{"formula": "amorphous SiO2 with 4.1 × 10¹⁴ OH groups/cm²", "case": "reaction O-H* + O-In(OH)2* → (O)2In(OH)* + H2O (condensation; following O-H* + InMe3 → O-InMe2* + CH4 and then O-InMe2* + H2O → O-InMe(OH)* + CH4 and then O-InMe(OH)* + H2O → O-In(OH)2* + CH4; the grafted In is bonded to one O and one OH of the surface), 1.45 nm² surface cell", "xc": "HSE06-D3(BJ)//r²SCAN+rVV10 with a CCSD(T) cluster correction", "remark": "not checked against measurements; one patch of a glass that a learned potential made", "barrier height ΔE‡ [eV]": 0.33, "reverse energy barrier from the product state before desorption [eV]": 0.25, "overall activation energy (maximum energy increase from any state to any later state, including desorption) [eV]": 0.95}
{"formula": "β-Si3N4(0001) covered with NH2 (6.0 nm⁻²) and NH (6.0 nm⁻²)", "case": "band of the Si-N stretch of NH2 bonded to Ru and Si (one mode per cell) at the reacting site after the step Ru(chd)(CO)3 → Ru(chd)(CO)2* + CO (chd = 1,3-cyclohexadiene), 1.5 nm² supercell", "xc": "rev-vdW-DF2", "remark": "the product may have lower forms", "mean internuclear distance r of the bonds taking part in the stretch [Å]": 1.792}
{"formula": "isolated TiO2(110) slab of 12 cation layers cleaved from bulk anatase (I41/amd)", "case": "with 1 adsorbed HF per face in a 25 Å² surface unit cell", "xc": "HSE06 on r²SCAN+rVV10 geometries", "remark": "not checked against measurements; sensitive to the arrangement of H", "vacuum-level difference ΔE_vac between the two sides (absolute value) [eV]": 0.01, "Δ(E_vac − E_VBM) relative to the bare film (bulk VBM, mean of the two faces) [eV]": 2.04}
{"formula": "amorphous In-Ga-Zn-O (In:Ga:Zn = 2:1:3)", "case": "O vacancy holding two H (charge 0)", "xc": "r2SCAN", "remark": "not checked against measurements; a learned potential made the glass; with the core hole its sign may differ", "site-averaged initial-state chemical shift of the O 1s binding energy (mean for neighbouring O atoms up to 4 Å from the defect, relative to their own defect-free values, 7 defect sites) [eV]": 0.02, "lowest of 7 per-site averages of the initial-state O 1s XPS binding energy shift for oxygen within 4 Å of the defect, with respect to the same atoms in its absence [eV]": -0.10, "defect-induced change in the average initial-state 1s binding energy of the same oxygen atoms within 4 Å of the defect (maximum across 7 sites) [eV]": 0.14, "1σ dispersion of the initial-state O 1s binding energy shift among 7 sites, averaged per site over O within 4 Å of the defect, relative to the same atoms without the defect [eV]": 0.08}